Simulation summary

With r2SCAN, we obtain for a Zn atom (bonded to 4 O at 1.96 to 2.04 Å) in In-Ga-Zn oxide (amorphous, 2:1:2 metal atomic ratio) (pristine, quenched model 3) (remark: such values missed their lab check; a learned potential made the glass) a ⁶⁷Zn quadrupolar coupling constant C_Q of 10.7 MHz and an EFG tensor asymmetry of 0.17.
Calculations on a water interstitial (H2O or 2 OH) in amorphous In-Ga-Zn oxide of atomic ratio In:Ga:Zn = 5:1:6 (at a site beside a void where it rests at charge 0 as two hydroxyls, with O bonded to In at 2.18 Å, In at 2.29 Å, In at 2.34 Å, and O bonded to Zn at 1.98 Å, In at 2.18 Å) with HSE06 (remark: a learned potential made the glass; not checked against measurements, and a related check on crystals missed; one site in one model; includes a lasting rearrangement of the glass) yield an energy of the hydroxyl pair with respect to the undissociated molecule of -0.42 eV.
Calculations on a shorted capacitor of polar (Pca21) Hf0.5Zr0.5O2 (111) between N-ended VN(111) electrodes (6 cation planes thick, ordered alloy, rock-salt VN strained to fit the film, abrupt single-domain model, polarization counted from cubic fluorite) with r²SCAN+rVV10 (remark: not checked against measurements; the electrode is strained by up to 6.9%; an electrode reconstructed) yield a polarisation along the film normal at mid-thickness as a proportion of its bulk value of 92 %.
Calculations on the O<sub>2</sub>CH⁻ + Fe DEA channel of gaseous Fe(O<sub>2</sub>CH) with r²SCAN-D4//ωB97X-D3(BJ) (remark: not checked against measurements; a ground state's spin is unsure) yield a thermodynamic threshold energy at 0 K of 0.61 eV.
Calculations on As on Al's site in wurtzite AlN in P63mc (charge +1, spin 1/2, about Cs symmetry) with r²SCAN on HSE06 geometries (remark: this charge is never the stable one) yield a spin population summed over all Al atoms of 0.07 electrons, a spin population summed over all As atoms of 0.21 electrons and a spin population summed over all N atoms of 0.72 electrons.
With PBE0-D3(BJ)//ωB97X-D3(BJ), we obtain for the gas-phase dissociative electron attachment e⁻ + Al(CF3)Cl2 → AlCl2 + CF3⁻ (remark: not checked against measurements) a thermodynamic threshold energy at 0 K of 1.54 eV.
With BEEF-vdW on rescaled rev-vdW-DF2 geometries, we obtain for substitutional S at a site 3.9 Å below the Pd(100) surface (remark: the same calculation in rev-vdW-DF2 missed its lab check on pure metals) a substitution energy of S for Pd (S referenced to gas-phase H<sub>2</sub>S minus H<sub>2</sub>, Pd to solid Pd) of 0.09 eV.
Calculations on a single Mo adatom on the Ta_0.75Bi_0.25 top layer of Ta(110) with r²SCAN+rVV10 (remark: not checked against measurements; the adatom is metastable, as it's lower once it enters or rearranges the surface; it may sink or react before it hops; a lower route may have been missed; the adatom is partly embedded, or the surface buckles under it; the added element's arrangement is assumed) yield a hopping barrier along the easiest diffusion direction of 1.094 eV and an exchange diffusion barrier with a surface atom of 0.331 eV.
Calculations on an In atom (with a share of the trapped electrons; neighbours O at 2.05, 2.19, 2.28 and 2.57 Å; nearest metal Ga at 2.56 Å; 3.24 Å from the defect) at interstitial H (charge -1; as a hydroxyl; nearest metals In at 2.7 Å, In at 2.7 Å, In at 2.7 Å, Ga at 2.8 Å and In at 3.2 Å) in amorphous ternary oxide containing indium and gallium in a mole ratio of 3 to 1 with r²SCAN ΔSCF (remark: not checked against measurements; a learned potential made the glass; metals trap two of the electrons, and in HSE06 such forms are almost never as stable as charge +1; includes a lasting rearrangement of the glass; without the cell's charged background, about 0.2 eV higher per unit of positive charge) yield an E<sub>B</sub>(In 3d) − ⟨E<sub>B</sub>(In 3d, defect-free film)⟩ of -0.32 eV.
Calculations on an O atom (bonded to 2 In, 1 Ga and 1 Zn; 2.33 Å from the defect) at an O vacancy (charge 0; the missing O was bonded to 2 In, 1 Ga and 1 Zn; nearest metals In at 2.0 Å, In at 2.1 Å, Ga at 2.4 Å, Zn at 2.4 Å and In at 3.2 Å) in amorphous InGaZnO4 with r2SCAN (remark: such values missed their lab check; a learned potential made the glass) yield an oxygen-17 quadrupolar coupling C_Q of -2.27 MHz and an EFG tensor asymmetry of 0.65.
Calculations on W adatom on a freestanding WSi<sub>2</sub>N<sub>4</sub> monolayer with HSE06 (remark: not checked against measurements) yield a binding energy of the free neutral atom to the sheet (positive if bound) of 0.02 eV.
Calculations on Si-doped zinc-blende Al<sub>0.75</sub>Sc<sub>0.25</sub>N (18.8% of cation sites) with 6.25% compensating cation vacancies (zero external stress, random alloy modelled by one Al<sub>24</sub>Sc<sub>12</sub>Si<sub>9</sub>N<sub>48</sub> SQS) with HSE06 on r²SCAN+rVV10 geometries (remark: not checked against measurements) yield an energy relative to the wurtzite phase of 71.1 meV per formula unit.
With r²SCAN ΔSCF on r²SCAN+rVV10 geometries, we obtain for an S atom (in C2H5S; bonded to C, and to 2 Zr of the surface) of the adsorbed product of the step OH* + EtSH → SEt* + H2O on OH-terminated m-ZrO<sub>2</sub>(-111) (4.5 bridging OH nm⁻²) (surface concentration Γ = 0.75 nm⁻²) (remark: not checked against measurements; the product may have lower forms) a S 2p3/2 CLS (ref. S bonded to H and C in EtSH gas) of -3.16 eV, an initial-state part of the S 2p3/2 shift (relative to S bonded to H and C in gaseous EtSH) of -0.80 eV and a final-state (screening) part of the S 2p3/2 shift (relative to S bonded to H and C in gaseous EtSH) of -2.36 eV.
With B2GP-PLYP-D3(BJ)//ωB97X-D3(BJ), we obtain for the gas-phase ion-pair formation e⁻ + W(NtBu)2(NMe2)2 → W(NtBu)2(NMe2)⁺ + NMe2⁻ + e⁻ (remark: not checked against measurements) a thermodynamic threshold energy at 0 K of 9.60 eV.
With r²SCAN+rVV10, we obtain for atomic H adsorbed on hydroxylated bixbyite Y2O3(111), with 3.1 bridging OH per nm² (at an adsorbate coverage of 0.52 per square nanometre) a net charge of the adsorbed species by Bader partitioning of 0.55 e, a vacuum-level change caused by the adsorbate of 0.51 eV and a modulus of the adsorbate's Hirshfeld-projected spin magnetic moment of 0.03 Bohr magnetons.
Calculations on Al-to-Sc ligand transfer on Al/Sc-terminated Al<sub>3</sub>Sc(111) (Al(CH<sub>3</sub>CH(CH<sub>2</sub>)CH<sub>3</sub>)3Cl* + ScCl<sub>2</sub>* → Al(CH<sub>3</sub>CH(CH<sub>2</sub>)CH<sub>3</sub>)2Cl* + Sc(CH<sub>3</sub>CH(CH<sub>2</sub>)CH<sub>3</sub>)Cl<sub>2</sub>*) with rev-vdW-DF2 (remark: this method missed its lab check; the saddle is only one stage's, and another may be higher; DFT didn't follow the whole path) yield an activation energy relative to the separately adsorbed reactants of 0.36 eV.